| Crystal | Space group | System | Theory | Remark | Result |
|---|---|---|---|---|---|
| corundum (Al2O3) | - | C replacing Al complexed with H in an interstitial position, charge +2, C1 symmetry, local vibrational mode: the highest of 6, mainly a stretch of O-H | r²SCAN | may depend on the cell's size and k-points | fractional contribution of the defect's hydrogen atom to the kinetic energy of the mode 0.94; modal KE fraction (O neighbour, 1.01 Å from defect H) 0.06; vibration angle of the defect's H atom with respect to the c-axis 34 deg |
| shorted FeCAP made of (001)-oriented Pca21 HfO2 and (111)-oriented, nitrogen-terminated NbN electrodes | - | monodomain film of 8 cation layers, rocksalt NbN electrodes strained to the film lattice, sharp interfaces, P relative to cubic fluorite | LDA on r²SCAN+rVV10 geometries | not checked against measurements; an electrode reconstructed | internal electric field along the film normal (positive along the polarization) 5.2 MV/cm |
| SiBrCl2 on Si-terminated Mo3Si(110) | - | - | rev-vdW-DF2 | - | Bader net charge Q_ads -0.43 e; ΔWF on adsorption, 1.35 nm² per adsorbate 0.51 eV; highest adsorbate normal-mode frequency (harmonic approximation) 483 cm-1 |
| GaN(10-10), starting from the clean surface, with 3.0 N per nm² each exchanged for 3 Cl | - | in-plane supercell area: 0.99 nm2 | r²SCAN+rVV10 | a rebuilt layer, which a real surface needn't reach | mean Bader charge before the modification, lifted surface Ga bonded to 3 Cl of the added atoms 1.55 e; Bader charge after modification (mean), lifted surface Ga bonded to 3 added Cl 1.66 e |
| CH2/fluorinated m-HfO2(-111) (18.3 F nm⁻²) | - | undissociated, 0.76 molecules/nm² | RPBE-D3//r²SCAN+rVV10 | not checked against measurements; the surface is metastable, as it has a lower form; a bond of the surface opens | electronic adsorption energy ΔE_ads, exothermic negative -1.84 eV |
| gaseous PtOCl⁺ | - | triplet, cation of: chlorooxoplatinum | r²SCAN-D4//ωB97X-D3(BJ) | the singlet is spin-contaminated, so the true gap is probably about twice this | ΔE_elec(singlet − triplet) 0.21 eV |
| Si(100)-(2×1), with one H on each dimer atom | - | reaction BCl3 → BCl2* + Cl* (opening one of the surface's Si-Si bonds), 1.18 nm² cell, gas at 10 Pa | transition-state theory on ωB97M-V//r²SCAN+rVV10 | r2SCAN+rVV10 missed its lab check on sticking probabilities; with estimated vibrations | log10 of the forward rate constant from the adsorbed state (s⁻¹) at 250 °C -7.9 |
| CoSi2 | Fm-3m | - | RPBE on rescaled r²SCAN geometries | not checked against measurements | ballistic conductance per cross-sectional area of the bulk crystal for [1-10] transport at 300 K 0.783 ×10¹⁵ S/m² |